With r²SCAN+rVV10//rev-vdW-DF2, we obtain for MoO(OH)I<sub>2</sub>* → MoOI<sub>2</sub>* + OH* on Mo(110) (remark: the same calculation in rev-vdW-DF2 missed its lab check; further bonds break past the saddle) an energy barrier for the surface reaction from the adsorbed initial state of 0.47 eV.

With rev-vdW-DF2, we obtain for the decomposition of surface-bound CH<sub>3</sub>CH(CH<sub>3</sub>)OH to surface-bound CH<sub>3</sub>CH(CH<sub>2</sub>)OH and H on Rh(111) with 3.0 coadsorbed PF<sub>3</sub> per nm² (A = 1.01 nm²) (remark: this method missed its lab check on clean surfaces' barriers) an energy barrier for the surface reaction from the adsorbed initial state of 0.76 eV and a transition-state destabilisation relative to the clean surface, both energies referenced to the gas (positive = less stable) of -0.08 eV.

Calculations on the reaction Ru(cymene)(tmm)* → Ru(cyclo[C(C(CH3)2)CHCHC(CH3)CHCH])(tmm)* + H* on Ru(0001) (cymene: p-cymene, tmm: trimethylenemethane) with RPBE//rev-vdW-DF2 (remark: the reactant is unbound in this method, so this means little) yield an energy barrier for the surface reaction from the adsorbed initial state of 0.38 eV.